First-principles data

compound	space group	method	formation energy [eV atom⁻¹]	experiment
NiAgCu5	R3m	DFT (PBEsol)	0.09	-
Mn$_{4}$HgGaC$_{2}$	P$\bar{6}$m2, hexagonal	r2SCAN meta-GGA	-0.11	-
PbMg$_{2}$S$_{3}$	P3m1, trigonal	MACE-MPA-0 (machine-learned potential)	-1.03	-
Ti5In4Ga	P4/mmm	PET-OMat-S (machine-learned potential)	-0.22	-
TiTaCr	Imma	RPA@r2SCAN	0.01	-
B1 gallium antimonide	-	PET-OMAD-S (machine-learned potential)	0.03	GaSb (F-43m): formation enthalpy -41.8 kJ/mol (298 K)
Sr$_{2}$CN$_{2}$H$_{2}$	P$\bar{3}$m1, trigonal	DFT (PBEsol)	-0.76	-
TaMoCo$_{5}$Pt	P4/mmm, tetragonal	MACE-MPA-0 (machine-learned potential)	-0.18	-